Computed values

We ran r2SCAN on Hf2Ta2C3 (C2/m) and found that its volume per atom is 13.3 A^3/atom. When ordered Hf0.5Ti1.5As (I4mm) is calculated with r2SCAN, the modulus of rigidity is 71 GPa and the Young's modulus (Y) is 184 GPa. When an O_i center in monoclinic barium orthotitanate is calculated with the study of a defect (r2SCAN, against HSE06's band edges), the defect formation enthalpy at mid-gap E_F under the growth conditions most favourable to the defect is 0.75 eV and the energy to form the interstitial from its elemental reservoir at a mid-gap Fermi level is -0.35 eV. When Pt2Cu (C2/m) is calculated with r2SCAN, the volume per atom is 14.2 A^3/atom. We ran r2SCAN on a (1 0 0)-oriented surface of La2Pt4AlSi3 (P-4m2) (remark: on the LaPt2AlSi side of (100), with the saddle 0.58 eV below the gas) and found that its dissociative adsorption barrier of gas-phase H2S (r2SCAN) is 0.00 eV. When Y7Cu16TiO32 (P1) is calculated with r2SCAN+U (remark: the magnetic order is undecided), the total magnetic moment per atom is 0.02 μ_B/atom. When a (1 0 0)-oriented surface of BaC2O2N4·3H2O (P2_1/c) is calculated with r2SCAN+rVV10, the ionization potential is 6.25 eV. We ran r2SCAN+rVV10 on a (0001)-oriented surface of magnesium thioaluminate (MgAl2S4) (P-3m1) and found that its surface energy σ is 0.12 J/m2.